DFT results

Q: What does DFT-PBEsol give for a single Co adatom on Ta(110) with Cr in a quarter of its top layer (remark: not checked against measurements; functionals disagree on its spin; the added element's arrangement is assumed)?
A: The lowest hopping diffusion barrier is 0.990 eV and the activation energy for adatom exchange with a surface atom is 0.323 eV.

Task: estimate the DFT-PBEsol result for an individual titanium atom adsorbed on the (110) surface of copper under an equibiaxial compressive strain of 1.5% (remark: not checked against measurements).
Answer: lowest hopping diffusion barrier 0.130 eV, hopping diffusion barrier along the second easiest direction 1.734 eV and activation energy for adatom exchange with a surface atom 0.134 eV

Q: What does DFT-PBEsol give for a single Ni adatom on Rh(111) (remark: the same calculation in r2SCAN+rVV10 missed its lab check on barriers)?
A: The lowest hopping diffusion barrier is 0.147 eV.

Task: estimate the DFT-PBEsol result for an isolated F adatom on Ru(10-10) (remark: the same calculation in r2SCAN+rVV10 missed its lab check on barriers).
Answer: lowest hopping diffusion barrier 0.114 eV and hopping diffusion barrier along the second easiest direction 0.628 eV

Task: estimate the r2SCAN+rVV10 result for an isolated H adatom on Ir(100) (remark: this method missed its lab check on barriers).
Answer: lowest hopping diffusion barrier 0.123 eV